According to HSE06, Re3Si4 (I4/mmm) has a volume of 12.9 Å³/atom.